DFT results

compound	space group	case	functional	result
monoclinic CoTiF6	C2/m, no. 12	-	r2SCAN+U	distance to the next valence band of its spin 0.02 eV
monoclinic gold trichloride	P21/c, no. 14	-	r2SCAN+rVV10 shifted to the HSE06 gap	refractive index at 589 nm (along b) 2.11; refractive index at 589 nm (nearly perpendicular to the ab plane) 2.53; refractive index at 589 nm (at 4° from a) 2.62
triclinic C11H11Br2NO5	P-1, no. 2	-	r2SCAN+rVV10	energy of formation -0.22 eV per atom
tetragonal Mg2TiPt9	P4/mmm, no. 123	-	r²SCAN	states at Fermi level with spin-orbit coupling 0.78 per eV per atom; cohesive energy with spin-orbit coupling 5.26 eV/atom
orthorhombic LaAu3Zn2	Cmcm, no. 63	-	r²SCAN	energy of formation -0.59 eV per atom
monoclinic Ti3Ta2Co2	C2/m, no. 12	-	r²SCAN	resistivity times mean free path along worst axis 29.7 ×10⁻¹⁶ Ω m²; spin polarisation of current -4 %
orthorhombic Y3Ir2Si2	Pbcm, no. 57	193Ir Mössbauer parameters	r²SCAN	isomer shift against Ir metal (Ir) 1.05 mm/s
tetragonal Sr2IrN	I-42d, no. 122	-	r2SCAN+rVV10	absorption of a small sphere in water (400 to 700 nm) 27 μm²/μm³; absorption of a small sphere in water (700 to 1350 nm) 10 μm²/μm³
orthorhombic Co2O(AsO4)	Pnnm, no. 58	-	r2SCAN+U	mean Bader charge (Co) 1.53 e; mean Bader charge (As) 2.83 e; mean Bader charge (O) -1.18 e
Sr2PtGa2	C2/m	-	r²SCAN	states at Fermi level with spin-orbit coupling 0.65 per eV per atom
NiPd2	I4/mmm	-	r²SCAN	reflectance (450 nm) 62 %; reflectance (550 nm) 69 %; reflectance (633 nm) 71 %; reflectance (650 nm) 72 %
orthorhombic LaEuPt2Ge4	Amm2, no. 38	-	r²SCAN	states at the Fermi level per eV per atom of its element (La 5d) 0.45; states at the Fermi level per eV per atom of its element (La 4f) 0.089; states at the Fermi level per eV per atom of its element (Eu 5d) 0.39; states at the Fermi level per eV per atom of its element (Eu 4f) 1.12; states at the Fermi level per eV per atom of its element (Pt 5d) 0.26; states at the Fermi level per eV per atom of its element (Ge 4s) 0.080
orthorhombic Na2MnCl5	Cmcm, no. 63	-	r2SCAN+U+rVV10	mean Bader basin volume (Na) 9.3 Å³; mean Bader basin volume (Mn) 9.8 Å³; mean Bader basin volume (Cl) 32.8 Å³
monoclinic CsScP2S7	C2, no. 5	-	r2SCAN+rVV10	mean Bader charge (Cs) 0.86 e; mean Bader charge (Sc) 1.87 e; mean Bader charge (P) 1.63 e; mean Bader charge (S) -0.86 e
CoIrAl2	P4/mmm	-	r²SCAN	nearest neighbours (Co–Al) 2.48 Å; nearest neighbours (Ir–Al) 2.58 Å
monoclinic NaBrF6	C2/m, no. 12	-	r2SCAN + spin-orbit coupling	valence spin splitting 0.00 meV; valence spin splitting coefficient α 0.00 eV Å; conduction spin splitting 0.00 meV; conduction spin splitting coefficient α 0.00 eV Å
tetragonal CaSiP2	P41212, no. 92	-	r²SCAN	electron mass (in the ab plane) 0.33 m_e; electron mass (along c) 0.69 m_e
tetragonal La2Ag5Al3	P-4m2, no. 115	-	r²SCAN	mean Bader basin volume (La) 24.0 Å³; mean Bader basin volume (Ag) 23.8 Å³; mean Bader basin volume (Al) 17.0 Å³
tetragonal YScV2O8	I-4m2, no. 119	-	r²SCAN	bulk modulus 149 GPa
monoclinic NaEu3Ti4O12	Pm, no. 6	-	r²SCAN	mean Bader charge (Na) 0.89 e; mean Bader charge (Eu) 1.82 e; mean Bader charge (Ti) 2.32 e; mean Bader charge (O) -1.30 e
tetragonal Cs2VCl6	I4/mmm, no. 139	-	r2SCAN+U+rVV10	magnetisation 0.045 T
tetragonal Pd4Ag3Sb	I4/mmm, no. 139	-	r²SCAN	mean interband ε2 from 800 to 2500 nm 28
orthorhombic AgAu5Al2	Immm, no. 71	-	r²SCAN	permittivity at 633 nm (ε1) -17; permittivity at 633 nm (ε2) 14
tetragonal TmBi2O4I	P4/mmm, no. 123	-	r²SCAN	hole mass (in the ab plane) 0.48 m_e